First-principles data

Task: estimate the PBEsol result for tetragonal Ni₆GaAl (P4/mmm) (+2% biaxial strain in the (001) plane).
Answer: out-of-plane strain normal to (001) -2.659 %

Task: estimate the SevenNet-l3i5 (machine-learned potential) result for hexagonal Co₆TiSiGe₅ (P6mm) (-1.5% uniaxial strain along [0001]).
Answer: strain energy 2.733 meV per atom and stress along the uniaxial loading direction (positive for tension) -4.600 GPa

Q: What does revPBE give for orthorhombic LuVIn (Fmm2) (+1.5% biaxial strain in the (010) plane)?
A: The DOS near E_F (about ±0.4 eV) is 0.633 states/eV per atom and the maximum atom-resolved spin moment is 2.700 μ_B.

Task: estimate the PBE result for monoclinic Hf₂Zr₃Se₁₀ (C2/m) (remark: doubtful).
Answer: DOS near E_F (about ±0.4 eV) 0.340 states/eV per atom

Task: estimate the PBE result for monoclinic CoPtNi₂Si₄ (Pm) (+1.6% uniaxial strain along [100], other dimensions held).
Answer: DOS near E_F (about ±0.2 eV) 0.291 states/eV per atom, strain energy 2.565 meV per atom and stress along the uniaxial loading direction (positive for tension) 4.172 GPa

Q: What does LDA give for monoclinic GeSiO₄ (C2) (+1.6% biaxial strain in the (001) plane)?
A: The conduction-band effective mass is 1.07 m0.

Task: estimate the r2SCAN result for trigonal Zr₂WMo₃N₆ (P3m1) (+2% biaxial strain in the (11-20) plane).
Answer: lattice constant a 2.954 angstrom, cell parameter along the c axis 17.77 angstrom, crystal density 9.288 g/cm3, average nearest-neighbor distance ⟨d_NN⟩ 2.210 angstrom, minimum first-shell coordination distance d_min of N 2.174 angstrom and longest N–neighbour distance in the first coordination sphere 2.369 angstrom

Task: estimate the r2SCAN result for tetragonal PbSn₄Se₅ (I4/mmm).
Answer: volume per atom 27.7 A^3/atom

Task: estimate the PBE result for monoclinic PtCo₇Ge₇Si (Cm) (-3% biaxial strain in the (010) plane, other dimensions held) (remark: doubtful).
Answer: DOS near E_F (about ±0.4 eV) 0.548 states/eV per atom

Q: What does r2SCAN give for monoclinic Nb₃AsP₂ (Cm) (-1% biaxial strain in the (010) plane) (remark: doubtful: the average over energy may be far from the value at the Fermi level itself, and can even change the other way)?
A: The DOS near E_F (about ±0.4 eV) is 0.242 states/eV per atom.

Task: estimate the r2SCAN+SOC result for ThBi2 (P4/nmm) (at 2 GPa).
Answer: DOS near E_F (about ±0.2 eV) 0.395 states/eV per atom

Q: What does PBE give for cubic BaTiO3 (Pm-3m) (-1% biaxial strain in the (111) plane)?
A: The strain energy is 3.245 meV per atom and the average in-plane normal stress (+ tensile, − compressive) is -3.770 GPa.